{"compound": "freestanding MgO thin film with (110) surfaces and 5 cation layers derived from the Fm-3m rocksalt structure", "system": "bare surfaces", "method": "r2SCAN+rVV10", "remark": "not checked against measurements", "surface stress along the cell's 2.96 Å edge (positive if tensile) [N/m]": -4.59, "surface stress perpendicular to the cell's 2.96 Å edge (positive if tensile) [N/m]": 7.09, "magnitude of the shear surface stress along the cell's 2.96 Å edge [N/m]": 0.00}